DFT results

- fcc Cu(110)/rhombohedral ZnSnF6(01-12) interface, coincidence cell 2: r2SCAN+rVV10 minimum interfacial distance 2.00 angstrom, interface dipole potential step ΔV -1.25 eV
- cubic YSb(100)/chalcopyrite-type ZnSnSb2(100) interface: r2SCAN+rVV10 minimum interfacial distance 2.79 angstrom, interface dipole potential step ΔV -0.550 eV
- P-62m Pd2Si(0001) on Pmc21 InGaN2(010) [wurtzite (10-10)]: r2SCAN+rVV10 minimum interfacial distance 1.76 angstrom, interface dipole potential step ΔV 0.199 eV
- hexagonal NbSe2(0001)/rhombohedral Ga2O3(0001) interface: r2SCAN+rVV10 minimum interfacial distance 2.81 angstrom, interface dipole potential step ΔV -0.639 eV
- orthorhombic CoB(110)/cubic MgTe2(110) interface: r2SCAN+rVV10 minimum interfacial distance 2.23 angstrom, interface dipole potential step ΔV 0.782 eV
- P6/mmm TiB2(0001) on Fm-3m Cs2GeF6(111), fit 3: r2SCAN+rVV10 minimum interfacial distance 3.26 angstrom, interface dipole potential step ΔV 0.610 eV
- H-phase Ti2AlN(0001)/hexagonal BeO(10-10) interface: r2SCAN+rVV10 minimum interfacial distance 2.13 angstrom, interface dipole potential step ΔV 1.54 eV
- body-centered cubic Mo(110)/tetragonal BaHfN2(001) interface: r2SCAN+rVV10 minimum interfacial distance 3.37 angstrom, interface dipole potential step ΔV 2.50 eV
- rhombohedral HgIn(10-14)/rhombohedral RbTbSe2(0001) interface: r2SCAN+rVV10 minimum interfacial distance 2.79 angstrom, interface dipole potential step ΔV 3.88 eV
- Fm-3m NbN(100) on Pnma SrCaSn(100): r2SCAN+rVV10 minimum interfacial distance 2.41 angstrom, interface dipole potential step ΔV 0.890 eV
- cubic CoSi(110)/orthorhombic MoO3(100) interface: r2SCAN+rVV10 minimum interfacial distance 1.61 angstrom, interface dipole potential step ΔV -1.34 eV
- cubic C(110)/cubic GaAs(110) interface, coincidence cell 2: r2SCAN+rVV10 minimum interfacial distance 1.96 angstrom
- rhombohedral RbDyS2(11-20)/cubic Si(111) interface, coincidence cell 2: r2SCAN+rVV10 minimum interfacial distance 2.24 angstrom
- hexagonal Zr(0001)/hexagonal AgCoO2(0001) interface: r2SCAN+rVV10 minimum interfacial distance 2.79 angstrom, interface dipole potential step ΔV 0.403 eV
- Pm-3m VTc(110) on F-43m InP(110): r2SCAN+rVV10 minimum interfacial distance 2.32 angstrom, interface dipole potential step ΔV 0.809 eV
- face-centered cubic Au(111)/hexagonal Li3As(0001) interface: r2SCAN+rVV10 minimum interfacial distance 2.49 angstrom, interface dipole potential step ΔV 2.59 eV
- Fm-3m Al(111) on Fm-3m Ar(111): r2SCAN+rVV10 minimum interfacial distance 3.95 angstrom, interface dipole potential step ΔV 0.144 eV
- face-centered cubic Au(100)/zircon-type HfSiO4(110) interface: r2SCAN+rVV10 minimum interfacial distance 2.49 angstrom, interface dipole potential step ΔV 0.588 eV
- tetragonal AlInP2(001) [zincblende (100)]/SiO2(001) [I-42d] interface, coincidence cell 2: r2SCAN+rVV10 minimum interfacial distance 2.00 angstrom
- Pm-3m ScPt(110) on Fd-3m CoCr2O4(110): r2SCAN+rVV10 minimum interfacial distance 1.89 angstrom, interface dipole potential step ΔV -0.563 eV
- tetragonal TiAlN2(110) [rock salt (100)]/orthorhombic Sb2Se3(101) interface, coincidence cell 2: r2SCAN+rVV10 minimum interfacial distance 2.46 angstrom, interface dipole potential step ΔV -2.12 eV
- tetragonal FePt(101)/monoclinic ZrO2(110) interface: r2SCAN+rVV10 minimum interfacial distance 1.92 angstrom, interface dipole potential step ΔV 1.17 eV
- Fm-3m NdSe(100) on R-3m Sb2Te2Se(0001): r2SCAN+rVV10 minimum interfacial distance 3.14 angstrom, interface dipole potential step ΔV -1.52 eV
- hexagonal WN(0001)/rhombohedral CaCO3(0001) interface: r2SCAN+rVV10 minimum interfacial distance 2.05 angstrom, interface dipole potential step ΔV 1.72 eV